Computed values

BeSiS3 [C222, orthorhombic], temperature: 300
functional: Boltzmann equation in PET-MAD (on a structure that the potential relaxed and DFT didn't)
mean lattice thermal conductivity at 300 K by the Boltzmann equation in a learned potential: 25.90 W/(m K)
lattice thermal conductivity in its best direction at 300 K by the Boltzmann equation in a learned potential: 30.00 W/(m K)
lattice thermal conductivity in its worst direction at 300 K by the Boltzmann equation in a learned potential: 18.6 W/(m K)
ratio of the best direction's lattice thermal conductivity to the worst's at 300 K by the Boltzmann equation in a learned potential: 1.62
mean lattice thermal conductivity with one isotope of each element at 300 K by the Boltzmann equation in a learned potential: 26.60 W/(m K)
mean width of the phonons, as a share of their frequency, at 300 K by the Boltzmann equation in a learned potential: 0.5 %